Task: estimate the TM result for the (100) facet of CaIrNiP2 [I-4m2] (7.9 Å film).
Answer: DOS near E_F (about ±0.2 eV) 0.439 states/eV per atom

Q: What does N12 give for Rh2PdSi2 [P4/mbm]?
A: The DOS near E_F (about ±0.2 eV) is 0.394 states/eV per atom.

Task: estimate the PBEsol result for the (100) facet of Ta6WMo [I4/mmm] (11.4 Å film) (remark: doubtful).
Answer: DOS near E_F (about ±0.2 eV) 0.932 states/eV per atom

Q: What does r2SCAN+rVV10 give for the (111) surface of L12 TiAl3 [Pm-3m] (4.6 Å film) (remark: doubtful: the average over energy may be far from the value at the Fermi level itself, and can even change the other way)?
A: The DOS near E_F (about ±0.2 eV) is 0.629 states/eV per atom.

Task: estimate the HSE06 result for the (001) facet of NbRhNi2 [Pmmn] (13.8 Å film).
Answer: DOS near E_F (about ±0.2 eV) 0.406 states/eV per atom

Q: What does HISS give for a sheet of Ta2Te3 [C2/m] (1 layer)?
A: The DOS near E_F (about ±0.2 eV) is 0.292 states/eV per atom.

Task: estimate the PBEsol result for the (100) surface of YIr2GaSi [P4/nmm] (6.1 Å film).
Answer: DOS near E_F (about ±0.2 eV) 0.484 states/eV per atom

Task: estimate the r2SCAN result for the (10-10) facet of TiPo [P6_3/mmc] (6.4 Å film).
Answer: DOS near E_F (about ±0.2 eV) 0.883 states/eV per atom

Task: estimate the rev-vdW-DF2 result for Pd5SnTe2 [I4/mmm].
Answer: DOS near E_F (about ±0.2 eV) 0.369 states/eV per atom

Q: What does r2SCAN give for the (11-20) facet of La6Co2Pd [P-31m] (13.9 Å film)?
A: The DOS near E_F (about ±0.2 eV) is 1.028 states/eV per atom.

Q: What does r2SCAN+rVV10 give for the (100) facet of LaFeCN [P4/nmm] (3.6 Å film) (remark: doubtful)?
A: The DOS near E_F (about ±0.2 eV) is 0.337 states/eV per atom.

Q: What does WC give for the (100) facet of Sc4AsS3 [I4/mmm] (10.4 Å film)?
A: The DOS near E_F (about ±0.2 eV) is 0.586 states/eV per atom.

Task: estimate the r2SCAN result for the (100) facet of Cu8Al3 [C2/m] (11.9 Å film).
Answer: DOS near E_F (about ±0.2 eV) 0.359 states/eV per atom

Q: What does WC give for the (100) facet of La2Sb [I4/mmm] (6.9 Å film)?
A: The DOS near E_F (about ±0.2 eV) is 1.506 states/eV per atom.

Task: estimate the r2SCAN result for the (10-11) facet of ZrFe6Ge6 [P6/mmm] (3.8 Å film) (remark: not the ground state).
Answer: DOS near E_F (about ±0.2 eV) 0.531 states/eV per atom, spin polarisation near the Fermi level -12.53 % and maximum local spin moment 3.020 μ_B

Q: What does PBEsol give for the (10-11) facet of Sc4Pt2Ag [R-3m] (7.9 Å film)?
A: The DOS near E_F (about ±0.2 eV) is 1.073 states/eV per atom.